Calculated properties

r2SCAN run on amorphous oxide of Ga and Zn in the atomic ratio 1:2, Zn atom (bonded to 4 O; 2.40 Å from the defect) at an O vacancy holding one H (charge +1; as H on metal; the missing O was bonded to 1 Ga and 3 Zn; nearest metals Ga at 1.8 Å, Zn at 2.3 Å, Zn at 2.4 Å, Zn at 2.5 Å and Zn at 3.6 Å) (remark: such values missed their lab check; a learned potential made the glass) finished: ⁶⁷Zn quadrupolar coupling constant C_Q = -24.1 MHz, quadrupolar asymmetry = 0.35
LAK on r2SCAN geometries run on amorphous Ga-Zn oxide (Ga:Zn = 1:5), Zn atom (bonded to 4 O at 1.93 to 2.00 Å), defect-free, quenched sample 3 (remark: such values missed their lab check; a learned potential made the glass) finished: ⁶⁷Zn quadrupolar coupling constant C_Q = 25.3 MHz
HSE06 on r2SCAN geometries run on amorphous oxide of In and Zn in the atomic ratio 1:5, Zn atom (bonded to 4 O; 2.62 Å from the defect) at interstitial H (charge +1; as a hydroxyl; nearest metals Zn at 2.4 Å, Zn at 2.4 Å, Zn at 2.6 Å, Zn at 2.6 Å and In at 2.7 Å) (remark: such values missed their lab check; a learned potential made the glass) finished: ⁶⁷Zn quadrupolar coupling constant C_Q = 17.3 MHz
r2SCAN run on amorphous mixed oxide of indium, gallium and zinc in the atomic proportions 2:1:3, Zn atom (neighbours O at 1.91, 1.92, 2.11 and 2.13 Å; nearest metal Ga at 2.88 Å; 3.93 Å from the defect) at an O vacancy (charge +2; the missing O was bonded to 1 In, 1 Ga and 2 Zn; nearest metals Zn at 2.2 Å, Ga at 2.3 Å, Zn at 2.4 Å, In at 2.6 Å and Zn at 3.4 Å) (remark: such values missed their lab check; a learned potential made the glass) finished: ⁶⁷Zn quadrupolar coupling constant C_Q = 31.7 MHz, quadrupolar asymmetry = 0.57